Computed values

| formula | space group | method | remark | result | observed |
|---|---|---|---|---|---|
| film of Ni₃N(112̄1) [P6₃22] on CuBSe₂(101) [I4̄2d] | - | r2SCAN+rVV10 | this method failed a lab check: work of separation | interface separation energy 1.78 J/m2 | - |
| film of In(101) [I4/mmm] on MoB₂(101̄4) [R3̄m] | - | r2SCAN+rVV10 | - | interface separation energy 1.85 J/m2; shortest nearest-neighbour distance across the interface 2.38 Å; ΔΦ (In relative to MoB₂) -0.753 eV | - |
| GaN covered by a-Al₀.₆Si₀.₄O₁.₂₄N₀.₃₁ | - | dielectric-dependent PBE0 | a learned potential made the glass | calculated insulator band gap 6.67 eV | - |
| AlGaAs₂(100) [P4̄m2] [zincblende (110)]/CeO₂(110) [Fm3̄m] stack | - | r2SCAN+rVV10 with HSE06 band edges | - | hole barrier from AlGaAs₂ into CeO₂ 2.56 eV; electron barrier from CeO₂ into AlGaAs₂ 0.831 eV | - |
| I41/amd Sn(110) on Pmn21 Cu2CdSiSe4(010) | - | r2SCAN+rVV10 | this method failed a lab check: work of separation | interface separation energy 0.480 J/m2 | - |
| CuGaTe₂(110) [I4̄2d]/WSe₂(0001) [P6₃/mmc] stack | - | r2SCAN+rVV10 with HSE06 band edges | - | hole barrier from CuGaTe₂ into WSe₂ 0.0987 eV; electron barrier from WSe₂ into CuGaTe₂ -0.117 eV | - |
| film of Al₂TiO₅(010) [Cmcm] on Ge(110) [Fd3̄m] | - | r2SCAN+rVV10 | - | interface separation energy 0.717 J/m2; shortest nearest-neighbour distance across the interface 1.92 Å; dipole-induced potential shift at the interface 0.797 eV | - |
| P63mc GaN(10-10) on Cmc21 Ge2ON2(010), fit 2 | - | r2SCAN+rVV10 | - | interface separation energy 3.52 J/m2; shortest nearest-neighbour distance across the interface 1.87 Å; dipole-induced potential shift at the interface -0.559 eV | - |
| Ga₀.₉₃₇₅Al₀.₀₆₂₅Sb/In₀.₁₈₇₅Al₀.₂₅Ga₀.₅₆₂₅Sb heterostructure (substrate: In₀.₃₇₅Al₀.₆₂₅Sb(001)) | - | HSE06 with spin–orbit coupling | - | electron barrier from Ga0.9375Al0.0625Sb into In0.1875Al0.25Ga0.5625Sb 0.189 eV; hole barrier from Ga0.9375Al0.0625Sb into In0.1875Al0.25Ga0.5625Sb 0.147 eV; calculated band gap Eg of Ga0.9375Al0.0625Sb 0.216 eV; calculated band gap Eg of In₀.₁₈₇₅Al₀.₂₅Ga₀.₅₆₂₅Sb 0.553 eV | - |
| film of ZnS(110) [F4̄3m] on ZnF₂(110) [P4₂/mnm] | - | r2SCAN+rVV10 | - | interface separation energy 0.750 J/m2; shortest nearest-neighbour distance across the interface 1.93 Å; dipole-induced potential shift at the interface -0.488 eV | - |
| Al₀.₆₈₇₅In₀.₃₁₂₅As/Al₀.₅Ga₀.₅As₀.₆₂₅Sb₀.₃₇₅ heterostructure (substrate: In₀.₃₇₅Al₀.₆₂₅As(001)) | - | HSE06 with spin–orbit coupling | - | electron barrier from Al0.6875In0.3125As into Al0.5Ga0.5As0.625Sb0.375 0.111 eV; hole barrier from Al0.6875In0.3125As into Al0.5Ga0.5As0.625Sb0.375 -0.460 eV; calculated band gap Eg of Al0.6875In0.3125As 1.83 eV; calculated band gap Eg of Al₀.₅Ga₀.₅As₀.₆₂₅Sb₀.₃₇₅ 1.49 eV | - |
| amorphous Ga0.9Hf0.1O1.55 on GaN | - | r2SCAN with hybrid band edges | a learned potential made the glass; this method failed a lab check: barrier for electrons | conduction band offset (Ga₀.₉Hf₀.₁O₁.₅₅ relative to GaN) 0.558 eV | - |
| 1L-ZrSeS/1L-Bi₂Te₃ | - | HSE06 with r2SCAN's spin-orbit shift | - | calculated band gap Eg of ZrSeS 1.38 eV | - |
| film of Ti₂InN(0001) [P6₃/mmc] on Ge(111) [Fd3̄m] | - | r2SCAN+rVV10 | - | shortest nearest-neighbour distance across the interface 2.55 Å; dipole-induced potential shift at the interface -0.0588 eV | - |
| Sc₅Si₃/Si(111) | - | DFT (r2SCAN) | - | interfacial energy σ 0.643 J/m2 | - |
| film of TaN(100) [Fm3̄m] on Ba₃In₂O₆(001) [I4/mmm] | - | r2SCAN+rVV10 | this method failed a lab check: work of separation | interface separation energy 1.67 J/m2 | - |
| film of Au(111) [Fm3̄m] on NaHoS₂(0001) [R3̄m] | - | r2SCAN+rVV10 | - | shortest nearest-neighbour distance across the interface 2.91 Å; dipole-induced potential shift at the interface 1.94 eV | - |
| film of NiSb₂(010) [Pnnm] on Au(111) [Fm3̄m] | - | r2SCAN+rVV10 | - | interface separation energy 1.56 J/m2; shortest nearest-neighbour distance across the interface 2.66 Å; ΔΦ (NiSb₂ relative to Au) -0.505 eV | - |
| InAs/InAs₀.₀₆₂₅P₀.₆₂₅Sb₀.₃₁₂₅ heterostructure (substrate: InAs(001)) | - | HSE06 with spin–orbit coupling | - | hole barrier from InAs into InAs₀.₀₆₂₅P₀.₆₂₅Sb₀.₃₁₂₅ -0.0995 eV; calculated band gap Eg of InAs 0.300 eV | - |
| P41212 TeO2(100) on I4/mmm Ba4As2O(001) | - | r2SCAN+rVV10 with HSE06 band edges | - | hole barrier from TeO₂ into Ba₄As₂O -3.10 eV; electron barrier from Ba₄As₂O into TeO₂ -0.111 eV | - |
| Rh(111)/quartz-structured SiO₂(0001) interface | - | r2SCAN+rVV10 | - | equilibrium interface separation deq 3.07 Å | - |
| LaRu₂(110) [Fd3̄m] on top of Bi₂S₃(100) [Pnma] | - | r2SCAN+rVV10 with HSE06 band edges | this method failed a lab check: a barrier's change between two metals on one substrate | electron Schottky barrier 0.0281 eV; hole Schottky barrier 1.60 eV | - |
| film of Ag(100) [Fm3̄m] on SrZnO₂(100) [Pnma], coincidence cell 4 | - | r2SCAN+rVV10 | - | shortest nearest-neighbour distance across the interface 2.38 Å; dipole-induced potential shift at the interface 0.491 eV | - |
| Pm-3m RbAu(110) on R-3c Al2O3(0001) | - | r2SCAN+rVV10 | - | interface separation energy 1.23 J/m2; shortest nearest-neighbour distance across the interface 2.49 Å; dipole-induced potential shift at the interface -1.05 eV | - |
| film of Ti₅Si₄(100) [P4₁2₁2] on InGaO₃(101̄0) [P6₃/mmc] | - | r2SCAN+rVV10 | this method failed a lab check: work of separation | interface separation energy 2.59 J/m2 | - |
| wurtzite-derived orthorhombic ZnSnN₂ | Pna2₁ | DFT (r2SCAN) | - | bulk elastic modulus 151 GPa | - |
| Te(101̄0) [P3₁21]/SrSiO₃(101̄) [C2/c] stack | - | r2SCAN+rVV10 with HSE06 band edges | - | hole barrier from Te into SrSiO₃ 3.68 eV; electron barrier from SrSiO₃ into Te -2.36 eV | - |
| 1L-Sb₂Te₃ contacted by PtTe | - | r2SCAN+rVV10 | - | unrelaxed work of separation W_sep 0.336 J/m2; interfacial separation d_int 3.31 Å; work function Φ of the contact 4.85 eV; change in vacuum level upon adsorption of the 2D material -0.152 eV | - |
| SrCaGe(001) [Pnma]/InP(111)B [F4̄3m] stack | - | r2SCAN+rVV10 with HSE06 band edges | - | hole barrier from SrCaGe into InP 0.876 eV; electron barrier from InP into SrCaGe 0.350 eV | - |
| Pb0.5Ca0.5HfO3/Na0.5K0.5TaO3 heterostructure (substrate: Pb0.5Ca0.5HfO3(001)) | - | a dielectric-dependent hybrid with spin–orbit coupling | - | hole barrier from Pb0.5Ca0.5HfO3 into Na0.5K0.5TaO3 0.932 eV; calculated band gap Eg of Pb0.5Ca0.5HfO3 4.39 eV; calculated band gap Eg of Na0.5K0.5TaO3 3.73 eV | - |
| tetragonal NaNbO3 | P4/mbm | DFT (r2SCAN) | - | ΔHf -2.73 eV atom⁻¹ | NaNbO3 (Pbcm): formation enthalpy -1315.9 kJ/mol, or -2.7277 eV/atom (298 K) |
| Sc₂TeO₆ | P321 | DFT (r2SCAN) | - | mass per unit volume 4.88 g/cc; energy relative to competing phases -77 meV atom⁻¹; energy of cohesion 5.74 eV atom⁻¹ | - |